LaCeBr6 (lanthanum cerium bromide) (space group P-6), uniaxially strained by +3% along [0001], zero transverse strain by DFT (PBE) => mean NN distance 3.111 Å, distance from lanthanum to the closest atom in its first coordination shell 3.118 Å, largest La–ligand distance in the first coordination shell 3.249 Å
ordered In0.5Ga1.5O3 (space group Cm), same cell size and shape as InAl3O6 by DFT (PBEsol) => mean NN distance 1.893 Å, mean first-shell distance ⟨R⟩ for the Ga site 1.958 Å